1T-VSe2, Zr atom occupying a vanadium lattice site (Zr_V), 1 in 9 by BEEF-vdW (remark: not the ground state; doubtful) → substitution energy -1.3 eV
beta-InSe [P63/mmc], Mo substituting for In, 1 in 16 by MACE-MPA-0+D3(BJ) (machine-learned potential) → substitution energy 2.4 eV
brownmillerite Ba2In2O5, Zn atom occupying an In lattice site (Zn_In) (6-fold site), 1 in 8 by PET-OMat-S (machine-learned potential) → substitution energy 1.7 eV
tetragonal MgWPt2 [P4/mmm, No. 123], Pb atom occupying a Mg lattice site (Pb_Mg), 1 in 8 by HSE06 hybrid DFT (remark: doubtful) → substitution energy 1.9 eV
In2AlBSb4 [Pmm2], Si substituting for B, 1 in 4 by r²SCAN+D3(BJ) → substitution energy -1.0 eV
trigonal Cs2TeO3 [P3, No. 143], Bi atom occupying a Te lattice site (Bi_Te), 1 in 6 by DFT (PBEsol) → substitution energy 2.1 eV
monoclinic Zn4S3Se [Cm, No. 8], Br atom occupying a S lattice site (Br_S) (site 1 of 6), 1 in 12 by HSE06 hybrid DFT (remark: doubtful: it includes the strain energy of another functional's geometry) → substitution energy 2.3 eV
YAuO [P4/nmm], Zr substituting for Y, 1 in 8 by r²SCAN+SOC → substitution energy 0.7 eV
MgScSe2 [R3m], Cl substituting for Se (site 1 of 2), 1 in 14 by PET-OMAD-S (machine-learned potential) → substitution energy 0.5 eV
orthorhombic SnSi5 [Cmc2_1, No. 36], In atom occupying a Si lattice site (In_Si) (site 2 of 5), 1 in 30 by rev-vdW-DF2 (remark: doubtful: it includes the strain energy of another functional's geometry) → substitution energy 0.8 eV
hexagonal Sc6CrTe2 [P-62m, No. 189], S atom occupying a Te lattice site (S_Te), 1 in 6 by DFT (PBEsol) → substitution energy -0.5 eV
ZrCu2Ga [Fm-3m], Si substituting for Ga, 1 in 8 by r2SCAN meta-GGA → substitution energy 0.5 eV
monoclinic Hf8C4N3 [C2/m, No. 12], Zr atom occupying a Hf lattice site (Zr_Hf) (next to 4 C and 1 N), 1 in 16 by r2SCAN meta-GGA → substitution energy 0.1 eV
ilmenite LiNbO3, Se atom occupying a Nb lattice site (Se_Nb), 1 in 8 by HSE06 hybrid DFT → substitution energy 8.9 eV
cubic Ta3Al2C [P4_132, No. 213], Ge atom occupying a C lattice site (Ge_C), 1 in 4 by HSE06 hybrid DFT (remark: doubtful: it includes the strain energy of another functional's geometry) → substitution energy 3.4 eV
hexagonal W3VSe8 [P-6m2, No. 187], I atom occupying a Se lattice site (I_Se) (site 3 of 4), 1 in 24 by PET-OMat-S (machine-learned potential) (remark: doubtful: it includes the strain energy of another functional's geometry) → substitution energy 1.6 eV
tetragonal TiMoC [I4_1md, No. 109], vanadium atom occupying a Mo lattice site, 1 in 10 by r²SCAN+D3(BJ)-ATM → substitution energy -0.5 eV
V7Ru [Im-3m], Mn substituting for V (next to 8 V), 1 in 28 by r²SCAN+rVV10 (remark: doubtful: it includes the strain energy of another functional's geometry) → substitution energy -0.3 eV
trigonal TaW3Se6Te2 [P3m1, No. 156], Sb atom occupying a Te lattice site (Sb_Te) (next to 3 Ta), 1 in 6 by r²SCAN+D3(BJ) → substitution energy 0.8 eV
hexagonal Mg5Au3 [P6_3/mcm, No. 193], Cd atom occupying a Mg lattice site (Cd_Mg) (8-fold site), 1 in 20 by r2SCAN meta-GGA → substitution energy 0.4 eV
trigonal Ta2WMoCo8 [P3m1, No. 156], Zr atom occupying a Ta lattice site (Zr_Ta) (next to 12 Co, 3 Ta and 1 W), 1 in 6 by MACE-MPA-0 (machine-learned potential) → substitution energy 0.0 eV
rhombohedral FeCo3PtNi3 [R-3m, No. 166], Mn atom occupying a Fe lattice site (Mn_Fe), 1 in 4 by DFT (PBEsol) → substitution energy 0.2 eV
tetragonal HfTiZn2 [P4/mmm, No. 123], W atom occupying a Ti lattice site (W_Ti), 1 in 8 by r²SCAN+SOC (remark: doubtful: it includes the strain energy of another functional's geometry) → substitution energy 1.9 eV
ZrCuSiAs-type LaZnAsO [P4/nmm], Cu substituting for Zn, 1 in 8 by r²SCAN+D3(BJ)+SOC → substitution energy 0.6 eV